First-principles data

[RPBE] face-centered cubic Au, migration of the Ga_Au–V_Au pair, path: the lowest for long-range travel (remark: a rival form or path lies close; the same calculation in PBEsol missed its lab check): minimum eigenvalue of ΔPij = Pij(saddle) − ⟨Pij(ground state)⟩, averaged over orientations, P being the elastic dipole tensor (positive for expansion) = 0.8 eV, ΔP2 (ΔP1 ≤ ΔP2 ≤ ΔP3), principal values of the saddle-point elastic dipole minus the orientation-averaged ground-state dipole, positive = expansive = 0.8 eV, max. principal value of the migration dipole tensor, transition state minus orientational average of the ground state (> 0 for expansion) = 3.9 eV
[binary-encounter-Bethe (BEB) theory on Hartree-Fock orbitals with an ωB97M-V threshold] gaseous ZnEtBr, name: bromo(ethyl)zinc (remark: this method missed its lab check): maximum total EI cross section = 12.2 Å²
[r2SCAN+rVV10] Ga(CH3)3 adsorbed on the clean InAs(110) surface, intact molecule, surface coverage 0.64 nm^-2 (remark: this method missed its lab check): adsorption energy, defined as E(adsorbate/surface) − E(surface) − E(free adsorbate) = -1.07 eV
[RPBE] body-centered cubic W, migration of the Au_W–V_W pair, path: the lowest for long-range travel (remark: the same calculation in PBEsol missed its lab check): activation volume for migration (positive when the barrier increases with pressure) = 1.2 Å^3, biaxial strain sensitivity of the activation energy for migration, (110) plane, tension positive, signed minimum over orientations = -79 meV/%, strain derivative of the migration barrier for biaxial strain in the (110) plane (tensile positive), maximum over orientations = 51 meV/%, minimum strain derivative of the migration barrier over orientations, uniaxial stress along [100] (tensile strain positive) = -17 meV/%, (∂Em/∂ε)_max over orientations, uniaxial stress along [100], tension positive = 6 meV/%
[HSE06 hybrid DFT] SiO2 on a Si(001) substrate (model #2), Si dangling bond (backed by three Si, a model of the Pb1 centre) near the interface, 1.1 Å into the Si from interface 2, total charge 0, reaction: Si• + H2O → Si-OH + H (remark: one path at one site in one model; the released atom ends up bonded, not free; not checked against measurements): initial-state energy relative to the isolated neutral dangling bond and gas-phase H2O = 0.25 eV, energy at the top of the minimum-energy path relative to the unreacted neutral dangling bond and isolated H2O = 1.14 eV, ΔEFS vs. DB⁰ + H2O(g) = 0.42 eV
[binary-encounter-Bethe (BEB) theory on G0W0 levels//ωB97X-D3(BJ)] gaseous HfMe3, name: trimethylhafnium (remark: not checked against measurements): total electron ionization cross section at 8 eV = 0.333 Å², total electron ionization cross section at 10 eV = 0.881 Å², total electron ionization cross section at 12 eV = 1.97 Å², total electron ionization cross section at 15 eV = 4.08 Å², total electron ionization cross section at 20 eV = 7.87 Å², total electron ionization cross section at 30 eV = 12.6 Å²
[r2SCAN+rVV10] Hf2Si2O5N2 in non-crystalline form, reaction Hf-O + HCl → Hf-Cl + H-O of one molecule with one Hf-O bond, selected typical bond: 1.97 Å, target Hf coordination: 4 O and 2 N, leaving O coordination: 2 Hf, bond angle at that O: 132°, reported for the reaction's final state (remark: a learned potential made the glass; other bonds change too; the molecule falls apart with no barrier; the attacked bond doesn't fully break): separation between the Hf under attack and the departing O = 2.17 Å, distance between the attacked Hf and the Cl of the molecule = 2.74 Å, separation of the migrating hydrogen from the molecule-derived chlorine = 3.17 Å, distance of the transferred hydrogen atom from the leaving oxygen atom = 1.00 Å
[r2SCAN meta-GGA] amorphous Ga-Zn-O with Ga:Zn = 2:1, Ga atom (bonded to 4 O; 3.24 Å from the defect) at interstitial H (charge +1; as a hydroxyl; nearest metals Zn at 2.3 Å, Ga at 2.4 Å, Zn at 2.5 Å, Ga at 2.7 Å and Ga at 3.2 Å) (remark: not checked against measurements; a learned potential made the glass; includes a lasting rearrangement of the glass; without the cell's charged background, about 0.2 eV higher per unit of positive charge; with the core hole its sign may differ): initial-state Ga 1s core-level shift (CLS) from the mean Ga binding energy in the defect-free film = 0.19 eV, initial-state gallium 1s core-electron binding energy minus that of the same atom without the defect = -0.03 eV
[r2SCAN meta-GGA] amorphous In-Ga-Zn-O (In:Ga:Zn = 2:3:1), Ga atom (bonded to 5 O; to 6 O without the defect; 2.31 Å from the defect) at an O vacancy holding one H (charge -1; as H on metal; the missing O was bonded to 2 In and 2 Ga; nearest metals In at 1.6 Å, In at 2.1 Å, Ga at 2.2 Å, Ga at 2.3 Å and Zn at 3.4 Å) (remark: such values missed their lab check; a learned potential made the glass; metals trap two of the electrons, and in HSE06 such forms are almost never as stable as charge +1): quadrupole interaction constant C_Q of the ⁷¹Ga nucleus = 17.2 MHz, quadrupolar asymmetry parameter ηQ = 0.43
[PBEsol on HSE06 geometries] Al2O3 on Si(001), O vacancy (charge +2; 2.8 Å into the amorphous Al2O3 from the interface; nearest its centre are Al at 2.1 Å, O at 2.1 Å and O at 2.3 Å) in a stack (remark: atoms' shifts narrowly missed their lab check; one small model of the interface; includes a wider rearrangement of the stack): initial-state contribution to the defect-induced Al 2p binding-energy shift of an atom 2.1 Å from the defect's center = 1.26 eV, initial-state contribution to the defect-induced O 1s binding-energy shift of an atom 2.1 Å from the defect's center = 0.68 eV, initial-state contribution to the defect-induced O 1s binding-energy shift of an atom 2.3 Å from the defect's center = 1.24 eV, initial-state contribution to the defect-induced O 1s binding-energy shift of an atom 2.4 Å from the defect's center = 1.50 eV, initial-state contribution to the defect-induced Al 2p binding-energy shift of an atom 2.4 Å from the defect's center = 0.70 eV, initial-state contribution to the defect-induced Al 2p binding-energy shift of an atom 2.9 Å from the defect's center = 0.28 eV
[r2SCAN meta-GGA] amorphous Ga-Zn-O with Ga:Zn = 5:1, O atom (bonded to 3 Ga; 2.61 Å from the defect) at an O vacancy with two H 2.7 and 4.2 Å away (charge +2; as one H on metal and a hydroxyl; the missing O was bonded to 3 Ga; the metals nearest to the vacant site are Ga at 2.0 Å, Ga at 2.1 Å, Ga at 2.4 Å, Ga at 2.8 Å and Ga at 3.4 Å) (remark: such values missed their lab check; a learned potential made the glass): C_Q (e²qQ/h) of ¹⁷O = 4.62 MHz, quadrupolar asymmetry parameter ηQ = 0.58
[r2SCAN on HSE06 geometries] baddeleyite-type HfO2, Ta_Hf–In_Hf, charge +1, spin 1/2, about C1 symmetry, nucleus: O with 3 Hf at 2.04 to 2.19 Å, 2.7 Å from the atom with the most spin (remark: in a test radical the isotropic part was over 25% off the all-electron value): isotropic ¹⁷O hyperfine constant A_iso = -15.1 MHz, anisotropic ¹⁷O hyperfine coupling constant b (A∥ = a + 2b) = -14.1 MHz